Simulation summary

We ran DFT (r2SCAN) on As migration by the interstitial mechanism in SnO (P4/nmm) (tetragonal, charge -1) and found that its E_m in the (0 0 1) plane is 0.92 eV and its 3D migration energy E_m (upper bound) is 1.69 eV.
We ran DFT (r2SCAN) on diffusion of the As_Si-Vac_Si complex in 3C-SiC (q=+1) (remark: In r2SCAN the search met a form with two or more host atoms on other elements' sites, 2.7 eV under the path's top; The program warned of excitonic_instability at the lowest form or on the highest hop, so an electronic state may not be the lowest; At the highest saddle the closed shell isn't the lowest electronic state; If the spin changes on the way, to 2 unpaired electrons, the barrier in r2SCAN could be as low as 5.59 eV; If the spin changes on the way, to 2 unpaired electrons, the barrier in HSE06 could be as low as 6.25 eV; this method missed its lab check) and found that its 3D migration barrier is 6.18 eV.
We ran hybrid DFT (HSE06) on Cuᵢ diffusion in bixbyite In₂O₃ (q=+2, unpaired electrons: 1) (remark: this method missed its lab check) and found that its 3D migration barrier is 0.27 eV.
When Hf migration by the vacancy mechanism in TiO2 (rutile, on Ti's site, paired with a vacancy of Ti, charge -4) is calculated with DFT (r2SCAN) (remark: this method missed its lab check), the E_mig for diffusion along [0 0 1] is 2.37 eV.
We ran DFT (r2SCAN) on Liᵢ diffusion in zinc-blende BN (q=+1) (remark: this method missed its lab check) and found that its 3D migration barrier is 1.78 eV.
When Alᵢ diffusion in bixbyite Y₂O₃ (q=+3) is calculated with CCSD(T) embedded in RPA+ (remark: this method missed its lab check), the 3D migration barrier is 1.88 eV.
When interstitial vanadium diffusion in monoclinic ZrO₂ (q=+2, unpaired electrons: 3) is calculated with RPA+ on r2SCAN's orbitals (remark: this method missed its lab check), the E_mig for diffusion along [1 0 1] is 2.47 eV.
We ran HSE06 on a learned potential's paths on Teᵢ diffusion in MgCdTe₂ (#26) (path: the easiest) and found that its migration energy ΔE_m is 0.27 eV.
We ran r2SCAN on a learned potential's paths on P migration by the vacancy mechanism in Dy2Mn12P7 (P-6) (path: the easiest) and found that its migration energy ΔE_m is 0.42 eV.
When Cuᵢ diffusion in zinc-blende ZnS (q=+1) is calculated with hybrid DFT (HSE06) (remark: this method missed its lab check), the 3D migration barrier is 0.48 eV.
We ran DFT (r2SCAN) on Sbᵢ diffusion in zinc-blende CdTe (q=+3) (remark: this method missed its lab check) and found that its 3D migration barrier is 0.51 eV.
We ran DFT (r2SCAN) on Zrᵢ diffusion in zircon-type HfSiO₄ (#141) (q=+4) and found that its migration barrier height along [0 0 1] is 1.39 eV and its 3D migration energy E_m (upper bound) is 2.21 eV.
When Laᵢ diffusion in diamond-cubic C (q=+3) is calculated with hybrid DFT (HSE06) (remark: In r2SCAN, with 2 unpaired electrons, a form that isn't compact lies up to 1.6 eV below the one that the barrier counts from; In earlier runs, with structures that HSE06 relaxed itself, its barrier was 2.80 eV, so r2SCAN's may not suit this or the later methods), the 3D migration barrier is 2.35 eV.
When Bᵢ diffusion in zinc-blende GaAs (q=-1) is calculated with RPA+ on HSE06's orbitals, the 3D migration barrier is 0.86 eV.
When migration of the magnesium vacancy in MgIrGa₂ (#14) (path: the easiest) is calculated with HSE06 on a learned potential's paths, the migration energy ΔE_m is 2.12 eV.
We ran DFT (r2SCAN) on Hfᵢ diffusion in zinc-blende ZnSe (q=+4) (remark: In r2SCAN a form with the displaced host atom further from the guest, or the host further rearranged, lies up to 0.1 eV below the lowest compact form; this method missed its lab check) and found that its 3D migration barrier is 0.94 eV.